Simulation summary

## Ru substituting for Al at the Σ11 (113)[1-10] symmetric tilt grain boundary of L1₂ Al3Sc, 1.81 at/nm² of solute
r2SCAN meta-GGA results
remark: the solute's site lies off the boundary plane
shortest Ru–Al interatomic distance: 2.71 Å
shortest Ru–Sc interatomic distance: 2.90 Å
Ru solute Bader net charge: -2.39 e
extra boundary-normal displacement of the grains compared with the clean boundary (positive = expansion): -0.05 Å